Calculated properties

Calculations on a shorted capacitor of polar (Pca21) Hf0.5Zr0.5O2 (111) between Ir(111) electrodes (6 cation planes thick, ordered alloy, fcc Ir strained to fit the film, abrupt single-domain model, polarization counted from cubic fluorite, with 1 O removed for each outermost cation at its top interface, at the bottom electrode) with TASK on r²SCAN+rVV10 geometries (remark: the same calculation in r2SCAN+rVV10 missed its lab check; includes any change in the interface's bonding) yield a change in the electron barrier on polarization switching (pointing away from the electrode minus toward it) of -0.23 eV.